Compound; Symmetry; Case; Theory; Remark; Result
hexagonal La2O3; P-3m1; interstitial N; r2SCAN with HSE06 band edges; "a lower state may be missing; such peaks were too low in GaN"; vertical emission energy for radiative electron capture by the 0 state 1.61 eV
anatase TiO2; -; Rh replacing Ti; r2SCAN with HSE06 band edges; such peaks were too low in GaN; vertical emission energy for radiative electron capture by the +1 state 1.47 eV
rhombohedral Bi2Te3; R-3m; Cr in an interstitial position; r2SCAN+rVV10 with HSE06 band edges; "a lower state may be missing; such peaks were too low in GaN; this method missed its lab check on levels"; luminescence band maximum for radiative capture of a hole by the defect with charge +1 0.32 eV
cubic BAs; -; Sb replacing B; r2SCAN with HSE06 band edges; "an unsure finite-size correction; such peaks were too low in GaN"; luminescence band maximum for radiative capture of a hole by the defect with charge +1 0.85 eV
trigonal Te; P3121; interstitial Ru; r2SCAN+rVV10 with HSE06 band edges; "an unsure finite-size correction; a lower state may be missing; a charge may not be stable; such peaks were too low in GaN; this method missed its lab check on levels"; luminescence band maximum for radiative capture of a hole by the defect with charge 0 0.32 eV
HfO2; Pca21; P on Hf's site; r2SCAN with HSE06 band edges; "such peaks were too low in GaN; this method missed its lab check on levels"; vertical emission energy for radiative electron capture by the 0 state 1.69 eV
3C-GaP; -; Ta in an interstitial position; r2SCAN with HSE06 band edges; "a lower state may be missing; such peaks were too low in GaN"; vertical emission energy for radiative electron capture by the +2 state 1.16 eV
Si2ON2; Cmc21; H on O's site; r2SCAN with HSE06 band edges; "the carriers may be the host's own; such peaks were too low in GaN; this method missed its lab check on levels"; luminescence band maximum for radiative capture of a hole by the defect with charge -1 1.80 eV
ferroelectric orthorhombic ZrO2; -; Mn replacing Zr; r2SCAN with HSE06 band edges; "such peaks were too low in GaN; this method missed its lab check on levels"; luminescence band maximum for radiative capture of a hole by the defect with charge -2 1.87 eV
quartz-type GeO2; -; As replacing Ge; r2SCAN with HSE06 band edges; "such peaks were too low in GaN; this method missed its lab check on levels"; luminescence band maximum for radiative capture of a hole by the defect with charge -1 1.66 eV
cubic SrTiO3; Pm-3m; C on O's site; r2SCAN with HSE06 band edges; such peaks were too low in GaN; luminescence band maximum for radiative capture of a hole by the defect with charge -2 1.56 eV
ferroelectric LiTaO3; R3c; C in an interstitial position; r2SCAN with HSE06 band edges; "a lower state may be missing; such peaks were too low in GaN"; luminescence band maximum for radiative capture of a hole by the defect with charge +2 1.22 eV